DFT results

RPBE + a Boltzmann size-effect model run on D019 MoRh3 (P63/mmc), averaged over orientations, single crystal with fully diffuse surfaces (remark: not checked against measurements; its bulk resistivity comes from a calculation that missed its lab check) finished: resistivity at 295 K for a film thickness of 5 nm = 31.7 μΩ·cm, resistivity at 295 K for a film thickness of 10 nm = 26.5 μΩ·cm, resistivity at 295 K for a film thickness of 20 nm = 23.7 μΩ·cm, resistivity at 295 K for a film thickness of 50 nm = 22.1 μΩ·cm
r2SCAN + a Boltzmann size-effect model run on CaRh2Ge2 (I4/mmm), (111) top surface, current along [1-10], single crystal with fully diffuse surfaces (remark: not checked against measurements; its bulk resistivity comes from a calculation that missed its lab check) finished: resistivity at 295 K for a film thickness of 5 nm = 35.2 μΩ·cm, resistivity at 295 K for a film thickness of 10 nm = 26.3 μΩ·cm, resistivity at 295 K for a film thickness of 20 nm = 21.4 μΩ·cm
r2SCAN + a Boltzmann size-effect model run on C49 HfSi2, (101) top surface, current in that plane and perpendicular to [10-1], single crystal with fully diffuse surfaces (remark: not checked against measurements; its bulk resistivity comes from a calculation that missed its lab check) finished: resistivity at 295 K for a film thickness of 5 nm = 82.3 μΩ·cm, resistivity at 295 K for a film thickness of 10 nm = 60.1 μΩ·cm, resistivity at 295 K for a film thickness of 20 nm = 48.0 μΩ·cm
r2SCAN + a Boltzmann size-effect model run on LiPd2Sn (Fm-3m), averaged over orientations, single crystal with fully diffuse surfaces (remark: not checked against measurements; its bulk resistivity comes from a calculation that missed its lab check; the phonons aren't converged; the lattice has imaginary phonons at 295 K in one or more functionals) finished: resistivity at 295 K for a film thickness of 5 nm = 17.6 μΩ·cm, resistivity at 295 K for a film thickness of 10 nm = 13.5 μΩ·cm, resistivity at 295 K for a film thickness of 20 nm = 11.3 μΩ·cm, resistivity at 295 K for a film thickness of 50 nm = 9.89 μΩ·cm
PBEsol + a Boltzmann size-effect model run on Ni5Ga3 (Cmmm), averaged over orientations, single crystal with fully diffuse surfaces, with the a axis shorter than b (remark: not checked against measurements; its bulk resistivity comes from a calculation that missed its lab check) finished: resistivity at 295 K for a film thickness of 5 nm = 26.3 μΩ·cm, resistivity at 295 K for a film thickness of 10 nm = 20.1 μΩ·cm, resistivity at 295 K for a film thickness of 20 nm = 16.7 μΩ·cm, resistivity at 295 K for a film thickness of 50 nm = 14.7 μΩ·cm
r2SCAN + a Boltzmann size-effect model run on Pt2CdZn (P4/mmm), (100) top surface, current in that plane and perpendicular to [010], single crystal with fully diffuse surfaces (remark: not checked against measurements; its bulk resistivity comes from a calculation that missed its lab check) finished: resistivity at 295 K for a film thickness of 5 nm = 13.5 μΩ·cm, resistivity at 295 K for a film thickness of 10 nm = 8.35 μΩ·cm, resistivity at 295 K for a film thickness of 20 nm = 5.54 μΩ·cm
r2SCAN + a Boltzmann size-effect model run on MnP-type NiSi (Pnma), (110) top surface, current in that plane and perpendicular to [001], single crystal with fully diffuse surfaces (remark: not checked against measurements; its bulk resistivity comes from a calculation that missed its lab check) finished: resistivity at 295 K for a film thickness of 5 nm = 20.5 μΩ·cm, resistivity at 295 K for a film thickness of 10 nm = 14.7 μΩ·cm, resistivity at 295 K for a film thickness of 20 nm = 11.6 μΩ·cm
RPBE + a Boltzmann size-effect model run on LuSi (Cmcm), averaged over orientations, single crystal with fully diffuse surfaces (remark: not checked against measurements; its bulk resistivity comes from a calculation that missed its lab check) finished: resistivity at 295 K for a film thickness of 5 nm = 63.8 μΩ·cm, resistivity at 295 K for a film thickness of 10 nm = 48.6 μΩ·cm, resistivity at 295 K for a film thickness of 20 nm = 40.5 μΩ·cm, resistivity at 295 K for a film thickness of 50 nm = 35.9 μΩ·cm
PBEsol + a Boltzmann size-effect model run on β1-Ni3Si, averaged over orientations, single crystal with fully diffuse surfaces (remark: not checked against measurements; its bulk resistivity comes from a calculation that missed its lab check) finished: resistivity at 295 K for a film thickness of 5 nm = 64.3 μΩ·cm, resistivity at 295 K for a film thickness of 10 nm = 50.1 μΩ·cm, resistivity at 295 K for a film thickness of 20 nm = 42.5 μΩ·cm, resistivity at 295 K for a film thickness of 50 nm = 37.7 μΩ·cm
r2SCAN + a Boltzmann size-effect model run on Ti3B4 (Immm), (001) top surface, current along [100], single crystal with fully diffuse surfaces (remark: not checked against measurements; its bulk resistivity comes from a calculation that missed its lab check) finished: resistivity at 295 K for a film thickness of 5 nm = 13.4 μΩ·cm, resistivity at 295 K for a film thickness of 10 nm = 10.9 μΩ·cm, resistivity at 295 K for a film thickness of 20 nm = 9.46 μΩ·cm
r2SCAN + a Boltzmann size-effect model run on hexagonal NbB2, (10-10) top surface, current in that plane and perpendicular to [-12-10], single crystal with fully diffuse surfaces (remark: not checked against measurements; its bulk resistivity comes from a calculation that missed its lab check) finished: resistivity at 295 K for a film thickness of 5 nm = 15.5 μΩ·cm, resistivity at 295 K for a film thickness of 10 nm = 12.5 μΩ·cm, resistivity at 295 K for a film thickness of 20 nm = 10.9 μΩ·cm
r2SCAN + a Boltzmann size-effect model run on CaNi2Si2 (I4/mmm), (001) top surface, current in that plane and perpendicular to [100], single crystal with fully diffuse surfaces (remark: not checked against measurements; its bulk resistivity comes from a calculation that missed its lab check) finished: resistivity at 295 K for a film thickness of 5 nm = 19.7 μΩ·cm, resistivity at 295 K for a film thickness of 10 nm = 17.0 μΩ·cm, resistivity at 295 K for a film thickness of 20 nm = 15.3 μΩ·cm